- NaLi2Sb (space group Fm-3m), neutral Li-on-Sb antisite, 32-atom cell, from the pure elements: MACE-MPA-0 (machine-learned potential) ΔEf 3.14 eV
- Sc8As3SeS4 (space group R-3m): PBEsol DOS near EF (about ±0.4 eV) 0.407 states/eV per atom
- BiSbV₂O₈ (space group I-4): r2SCAN enthalpy of formation -2.04 eV/atom
- Cs2MgI4 (space group I4/mmm), (100) surface, 14.5 Å film: LDA electron affinity (EA) 3.13 eV
- Y₅Si₃ (space group P6₃/mcm), Pb at the Si position, 1-in-12 replacement: v2-sregTM DOS near EF (about ±0.4 eV) 0.629 states/eV per atom
- CsTl₄I₅ (space group Immm), (0 0 1) surface, 12.5 Å thick film: HSE06 calculated band gap Eg 3.34 eV
- rock-salt HfN (space group Fm-3m): optB86b-vdW DOS near EF (about ±0.4 eV) 0.299 states/eV per atom
- Ti₃InAl₂ (space group P4/mmm), (1 0 1) surface, 8.4 Å thick film: r2SCAN work function φ 3.84 eV